Compound  Space group  Case  Theory  Remark  Result
TaWCo3  Cc  -  PBEsol  -  electronic density of states near the Fermi level (within about 0.2 eV) 0.798 states/eV per atom
Fe₃Ni₅  R-3m, No. 166  pressurized to 7.5 GPa  PBEsol  -  electronic density of states near the Fermi level (within about 0.2 eV) 0.908 states/eV per atom; spin polarization P close to the Fermi level -39.13 %; largest single-site spin moment (m_max) 2.369 Bohr magnetons
Ga4NAs3  P3m1  on the lattice of Ga4NP3  PBEsol  -  electronic density of states near the Fermi level (within about 0.2 eV) 0.072 states/eV per atom
delta-Al₃Ni₂  -  +3% shear deformation between [1-100] and [11-20]  PBEsol  -  electronic density of states near the Fermi level (within about 0.2 eV) 0.265 states/eV per atom; total energy per atom referenced to zero strain 3.122 meV atom⁻¹; shear stress σs 2.499 GPa
Sc6MgZnO2  Fm-3m  +1.6% biaxial strain in the (110) plane, other dimensions held  HSEsol  -  electronic density of states near the Fermi level (within about 0.2 eV) 0.410 states/eV per atom; total energy per atom referenced to zero strain 6.869 meV atom⁻¹; mean in-plane stress σ∥ (positive = tensile) 3.930 GPa
ordered TaMo₀.₇₅W₀.₂₅  P4/mmm, No. 123  same cell size and shape as Ta₄Nb₃W  r2SCAN  -  electronic density of states near the Fermi level (within about 0.2 eV) 0.805 states/eV per atom
FePdNi  Amm2, No. 38  -  r2SCAN  -  electronic density of states near the Fermi level (within about 0.2 eV) 0.684 states/eV per atom; spin polarization P close to the Fermi level -59.97 %; largest single-site spin moment (m_max) 3.169 Bohr magnetons
IrSn₂  Fm-3m, No. 225  under biaxial strain of +1.6% in the (001) plane  BLYP  -  electronic density of states near the Fermi level (within about 0.2 eV) 0.492 states/eV per atom; mean Fermi speed 6.654 10⁵ m/s; total energy per atom referenced to zero strain 5.226 meV atom⁻¹; mean in-plane stress σ∥ (positive = tensile) 2.191 GPa
Cd2AuZn3  R-3m  +2% biaxial strain in the (0001) plane, other dimensions held  BEEF-vdW  -  electronic density of states near the Fermi level (within about 0.2 eV) 0.262 states/eV per atom
TiTa₂Ge₂  P4/mbm, No. 127  +6.75% shear deformation between [001] and [100]  SCAN  -  electronic density of states near the Fermi level (within about 0.2 eV) 0.312 states/eV per atom; total energy per atom referenced to zero strain 29.02 meV atom⁻¹; shear stress σs 8.586 GPa
WNi₃  P4/mmm, No. 123  -  LDA  -  electronic density of states near the Fermi level (within about 0.2 eV) 1.392 states/eV per atom; mean Fermi speed 2.439 10⁵ m/s
W₂Mn₃Co  R-3m, No. 166  same cell size and shape as Nb₂Mn₃Co  OFR2  -  electronic density of states near the Fermi level (within about 0.2 eV) 1.097 states/eV per atom
Bi-IV  -  -1% strain applied along the [010] axis  PBEsol+D3(BJ)  -  electronic density of states near the Fermi level (within about 0.2 eV) 0.547 states/eV per atom
Sr₂HfRuO₆  C2/m, No. 12  pressurized to 10 GPa  vdW-DF-cx  -  electronic density of states near the Fermi level (within about 0.2 eV) 0.274 states/eV per atom; spin polarization P close to the Fermi level -88.39 %; largest single-site spin moment (m_max) 1.323 Bohr magnetons
Au₅Mn₂Sb  I4/mmm, No. 139  -  r2SCAN  -  electronic density of states near the Fermi level (within about 0.2 eV) 0.364 states/eV per atom; largest single-site spin moment (m_max) 4.316 Bohr magnetons
Mo₃Ga₂  P4/mbm, No. 127  same cell size and shape as Mo₃Al₂  rev-vdW-DF2  -  electronic density of states near the Fermi level (within about 0.2 eV) 0.763 states/eV per atom
Hf₃ZnO  Cmcm, No. 63  -  HSE06  -  electronic density of states near the Fermi level (within about 0.2 eV) 0.376 states/eV per atom
Ti2Co3Mg2  R3m  on the lattice of Ti2Co3Al2  r2SCAN  -  electronic density of states near the Fermi level (within about 0.2 eV) 0.543 states/eV per atom; spin polarization P close to the Fermi level -1.59 %; largest single-site spin moment (m_max) 1.518 Bohr magnetons
Ti₂NbTe₄  C2/m, No. 12  -  r2SCAN  -  electronic density of states near the Fermi level (within about 0.2 eV) 0.541 states/eV per atom; spin polarization P close to the Fermi level 56.30 %; largest single-site spin moment (m_max) 0.909 Bohr magnetons
NbWMo2  Fm-3m  -  LDA  -  electronic density of states near the Fermi level (within about 0.2 eV) 0.505 states/eV per atom; mean Fermi speed 6.892 10⁵ m/s
LuGeTeO₆  P312, No. 149  same cell size and shape as LaGeTeO₆  r2SCAN+rVV10  doubtful: the average over energy may be far from the value at the Fermi level itself, and can even change the other way  electronic density of states near the Fermi level (within about 0.2 eV) 0.503 states/eV per atom
Pt₂Ge  P6₃/mmc, No. 194  -  MS2  -  electronic density of states near the Fermi level (within about 0.2 eV) 0.457 states/eV per atom
ordered Ta₀.₁Nb₀.₉  P4/mmm, No. 123  -  r2SCAN  doubtful: the k-mesh, or the interpolation on it, may be too coarse  electronic density of states near the Fermi level (within about 0.2 eV) 1.517 states/eV per atom
Ta2B  I4/mcm  +1.5% biaxial strain in the (001) plane  LDA  -  electronic density of states near the Fermi level (within about 0.2 eV) 0.486 states/eV per atom; total energy per atom referenced to zero strain 9.890 meV atom⁻¹; mean in-plane stress σ∥ (positive = tensile) 7.620 GPa
YAgCuIn  F-43m, No. 216  -  PBEsol  -  electronic density of states near the Fermi level (within about 0.2 eV) 0.347 states/eV per atom; mean Fermi speed 6.995 10⁵ m/s; Hill-averaged shear modulus GH 32.32 GPa; Young's modulus E in the Hill approximation 86.93 GPa; c11 120.9 GPa; c12 79.48 GPa
MgTl₂P₂  P6₃/mmc, No. 194  -  HSE06  -  electronic density of states near the Fermi level (within about 0.2 eV) 0.098 states/eV per atom
Sr2IrPtSi2  P-4m2  +5.4% shear strain between [100] and [001]  BLYP  -  electronic density of states near the Fermi level (within about 0.2 eV) 0.391 states/eV per atom; total energy per atom referenced to zero strain 5.702 meV atom⁻¹; shear stress σs 1.314 GPa
S  Pm-3m  at 1.5 GPa  r2SCAN-L  -  electronic density of states near the Fermi level (within about 0.2 eV) 0.474 states/eV per atom
In₂NSb  P3m1, No. 156  -  HLE17  -  electronic density of states near the Fermi level (within about 0.2 eV) 0.392 states/eV per atom
Co₂PtPd  P4/nmm, No. 129  -  r2SCAN  -  electronic density of states near the Fermi level (within about 0.2 eV) 0.702 states/eV per atom; spin polarization P close to the Fermi level -59.17 %; largest single-site spin moment (m_max) 2.224 Bohr magnetons; orbital moment of the most magnetic element 0.097 Bohr magnetons
La₂RhGa₄Ge₂  I4/mmm, No. 139  -  PBEsol  -  electronic density of states near the Fermi level (within about 0.2 eV) 0.452 states/eV per atom; Hill-averaged shear modulus GH 49.02 GPa; Young's modulus E in the Hill approximation 123.1 GPa; c11 157.9 GPa; c12 47.72 GPa; c13 43.34 GPa
Hf4C2AsS  P-6m2  +1% uniaxial strain along [0001]  TPSS  -  electronic density of states near the Fermi level (within about 0.2 eV) 0.326 states/eV per atom